crystal	symmetry	method	remark	result
Co2Ge	Pnma	r²SCAN	-	elastic stiffness constant C11 282 GPa; elastic stiffness constant C12 131 GPa; elastic stiffness constant C13 137 GPa; elastic stiffness constant C22 336 GPa; elastic stiffness constant C23 168 GPa; elastic stiffness constant C33 338 GPa
monoclinic YRhAl11	C2/m	r²SCAN	-	elastic stiffness constant C44 45.3 GPa; elastic stiffness constant C55 44.6 GPa; elastic stiffness constant C66 47.2 GPa; elastic stiffness constant C15 -0.8 GPa; elastic stiffness constant C25 -12.8 GPa; elastic stiffness constant C35 6.0 GPa
TmPtSi	Pnma	r²SCAN	-	elastic stiffness constant C44 94.5 GPa; elastic stiffness constant C55 76.1 GPa; elastic stiffness constant C66 54.4 GPa
monoclinic TeSe5	C2	r²SCAN+rVV10	-	elastic stiffness constant C46 -10.1 GPa
hexagonal YPd3Sn2	P6_3/mmc	r²SCAN	-	elastic stiffness constant C11 191 GPa; elastic stiffness constant C12 107 GPa; elastic stiffness constant C13 85.0 GPa; elastic stiffness constant C33 143 GPa; elastic stiffness constant C44 33.9 GPa
cubic CuAl	Pm-3m	r²SCAN	elastically unstable	elastic stiffness constant C11 132 GPa; elastic stiffness constant C12 136 GPa; elastic stiffness constant C44 59.8 GPa
orthorhombic Ca2GaSn	Amm2	r²SCAN	-	elastic stiffness constant C11 94.4 GPa; elastic stiffness constant C12 19.8 GPa; elastic stiffness constant C13 21.5 GPa; elastic stiffness constant C22 77.3 GPa; elastic stiffness constant C23 18.2 GPa; elastic stiffness constant C33 92.0 GPa
monoclinic Ge7Si9	Pm	r²SCAN	-	elastic stiffness constant C44 48.4 GPa; elastic stiffness constant C55 76.8 GPa; elastic stiffness constant C66 76.5 GPa; elastic stiffness constant C15 0.2 GPa; elastic stiffness constant C25 0.1 GPa; elastic stiffness constant C35 0.0 GPa
triclinic La4FeGa3O12	P-1	r²SCAN+U	-	elastic stiffness constant C44 99.3 GPa; elastic stiffness constant C55 101 GPa; elastic stiffness constant C66 75.7 GPa; elastic stiffness constant C14 -0.5 GPa; elastic stiffness constant C15 0.2 GPa; elastic stiffness constant C16 0.9 GPa
rhombohedral K4NiAs2	R-3m	r²SCAN+rVV10	-	elastic stiffness constant C11 32.2 GPa; elastic stiffness constant C12 11.9 GPa; elastic stiffness constant C13 8.5 GPa; elastic stiffness constant C33 43.5 GPa; elastic stiffness constant C44 5.0 GPa; elastic stiffness constant C14 1.1 GPa
orthorhombic Sc2Ga3Sn3	Pmmm	r²SCAN	-	elastic stiffness constant C11 101 GPa; elastic stiffness constant C12 60.3 GPa; elastic stiffness constant C13 53.6 GPa; elastic stiffness constant C22 90.7 GPa; elastic stiffness constant C23 64.7 GPa; elastic stiffness constant C33 94.2 GPa
orthorhombic YScAu2	Amm2	r²SCAN	elastically unstable	elastic stiffness constant C11 144 GPa; elastic stiffness constant C12 77.8 GPa; elastic stiffness constant C13 89.7 GPa; elastic stiffness constant C22 111 GPa; elastic stiffness constant C23 72.1 GPa; elastic stiffness constant C33 151 GPa
monoclinic C12H16K2N12O16Zn	C2/m	r²SCAN+rVV10	-	elastic stiffness constant C11 99.8 GPa; elastic stiffness constant C12 38.8 GPa; elastic stiffness constant C13 8.9 GPa; elastic stiffness constant C22 97.0 GPa; elastic stiffness constant C23 14.6 GPa; elastic stiffness constant C33 33.1 GPa
tetragonal Sc2RuPd	P4/mmm	r²SCAN	-	elastic stiffness constant C11 253 GPa; elastic stiffness constant C12 82.0 GPa; elastic stiffness constant C13 82.0 GPa; elastic stiffness constant C33 234 GPa; elastic stiffness constant C44 52.3 GPa; elastic stiffness constant C66 57.2 GPa
monoclinic ZnTeO4	P2/c	r²SCAN	-	elastic stiffness constant C46 9.4 GPa
S2Cl2	Fdd2	r²SCAN+rVV10	-	elastic stiffness constant C11 17.9 GPa; elastic stiffness constant C12 5.0 GPa; elastic stiffness constant C13 6.6 GPa; elastic stiffness constant C22 16.0 GPa; elastic stiffness constant C23 9.1 GPa; elastic stiffness constant C33 13.7 GPa
Sc6AsP2Te3	C2/m	r²SCAN	-	elastic stiffness constant C46 15.8 GPa
tetragonal Ba3In2O5Cl2	I4/mmm	r²SCAN	-	elastic stiffness constant C11 140 GPa; elastic stiffness constant C12 85.1 GPa; elastic stiffness constant C13 40.1 GPa; elastic stiffness constant C33 86.5 GPa; elastic stiffness constant C44 28.8 GPa; elastic stiffness constant C66 67.2 GPa
tetragonal MgHf2Ga2	P4/mbm	r²SCAN	-	elastic stiffness constant C11 187 GPa; elastic stiffness constant C12 51.0 GPa; elastic stiffness constant C13 95.8 GPa; elastic stiffness constant C33 147 GPa; elastic stiffness constant C44 113 GPa; elastic stiffness constant C66 97.0 GPa
monoclinic SmEr3S6	P2_1/m	r²SCAN	-	elastic stiffness constant C11 134 GPa; elastic stiffness constant C12 38.9 GPa; elastic stiffness constant C13 59.6 GPa; elastic stiffness constant C22 141 GPa; elastic stiffness constant C23 52.8 GPa; elastic stiffness constant C33 146 GPa
orthorhombic MnRh3Zn2	Cmmm	r²SCAN	-	elastic stiffness constant C44 116 GPa; elastic stiffness constant C55 117 GPa; elastic stiffness constant C66 50.2 GPa
monoclinic AgCuFeO4	C2/m	r²SCAN+U	-	elastic stiffness constant C11 124 GPa; elastic stiffness constant C12 84.7 GPa; elastic stiffness constant C13 104 GPa; elastic stiffness constant C22 210 GPa; elastic stiffness constant C23 79.7 GPa; elastic stiffness constant C33 170 GPa
CuZn2GaS4	I-42m	r²SCAN	-	elastic stiffness constant C11 112 GPa; elastic stiffness constant C12 66.2 GPa; elastic stiffness constant C13 67.0 GPa; elastic stiffness constant C33 114 GPa; elastic stiffness constant C44 51.7 GPa; elastic stiffness constant C66 52.4 GPa
monoclinic SrCuInTe3	P2_1/m	r²SCAN+rVV10	-	elastic stiffness constant C46 2.4 GPa
tetragonal VCrMn	P4mm	r²SCAN	-	elastic stiffness constant C11 222 GPa; elastic stiffness constant C12 41.0 GPa; elastic stiffness constant C13 26.9 GPa; elastic stiffness constant C33 262 GPa; elastic stiffness constant C44 77.5 GPa; elastic stiffness constant C66 82.6 GPa
TiTa2B4	Immm	r²SCAN	-	elastic stiffness constant C11 619 GPa; elastic stiffness constant C12 157 GPa; elastic stiffness constant C13 107 GPa; elastic stiffness constant C22 503 GPa; elastic stiffness constant C23 159 GPa; elastic stiffness constant C33 614 GPa
orthorhombic FeRu3O6	Cmmm	r²SCAN+U	-	elastic stiffness constant C44 51.1 GPa; elastic stiffness constant C55 59.5 GPa; elastic stiffness constant C66 115 GPa
CH7N7O4	P-1	r²SCAN+rVV10	-	elastic stiffness constant C11 42.7 GPa; elastic stiffness constant C12 5.8 GPa; elastic stiffness constant C13 32.8 GPa; elastic stiffness constant C22 22.6 GPa; elastic stiffness constant C23 13.0 GPa; elastic stiffness constant C33 40.0 GPa
tetragonal HfRh2IrB	P4/mmm	r²SCAN	-	elastic stiffness constant C11 438 GPa; elastic stiffness constant C12 159 GPa; elastic stiffness constant C13 157 GPa; elastic stiffness constant C33 486 GPa; elastic stiffness constant C44 97.1 GPa; elastic stiffness constant C66 91.6 GPa
monoclinic Hf2IrGe	P2_1/m	r²SCAN	-	elastic stiffness constant C46 -2.2 GPa
monoclinic YPtF7	P2_1/c	r²SCAN	-	elastic stiffness constant C44 53.7 GPa; elastic stiffness constant C55 49.6 GPa; elastic stiffness constant C66 39.0 GPa; elastic stiffness constant C15 22.9 GPa; elastic stiffness constant C25 -18.0 GPa; elastic stiffness constant C35 -1.6 GPa
monoclinic MnAmOTe2	C2/m	r²SCAN	-	elastic stiffness constant C46 3.4 GPa